Computed values

Calculations on the SiH<sub>2</sub>I<sub>2</sub>* → SiHI<sub>2</sub>* + H* step on a NiSi(111) slab with Ni/Si termination and 1.9 Me-amd per nm² already adsorbed (1.54 nm² cell, Me-amd: N,N'-dimethylacetamidinate) with RPBE//rev-vdW-DF2 (remark: the layer rearranges into a higher form than its reference, and a lower one may exist; the search may have missed a lower arrangement of the layer; getting through the layer probably has a higher barrier; only an estimate, as no saddle converged) yield a reverse activation barrier from the separately adsorbed products of 1.94 eV and an energy of the transition state relative to the gas-phase reactant of 0.96 eV.
Calculations on the reaction CH3CH2OH* → CH3CH2O* + H* on Rh(111) precovered with 1.9 (Cp) per nm² (1.57 nm² cell) with RPBE//rev-vdW-DF2 yield a reverse activation barrier from the separately adsorbed products of 0.77 eV.
Calculations on the decomposition of Rh(CO)<sub>2</sub>* to Rh(CO)* + CO* on the (110) face of RhAl terminated by both aluminum and rhodium and carrying 11.9 Al adatoms per square nanometer (A = 1.01 nm²) with RPBE//rev-vdW-DF2 (remark: the surface itself rearranges; the barrier may be too high, as the path starts above the reactants' lowest state) yield a reverse activation barrier from the separately adsorbed products of 0.86 eV.
With RPBE//rev-vdW-DF2, we obtain for the reaction WO2Cl2* + Si* → WO2Cl* + SiCl* on Si-terminated tetragonal WSi2(112) precovered with 12.9 O per nm² (1.24 nm² cell) (remark: the surface itself rearranges; the layer rearranges into a higher form than its reference, and a lower one may exist; an adsorbed state may be short-lived; the barrier may be far too high, as the path may not begin at the reactant's lowest pose; may include a further rebuilding of the surface; only an estimate, as no saddle converged) a reverse activation barrier from the separately adsorbed products of 3.70 eV.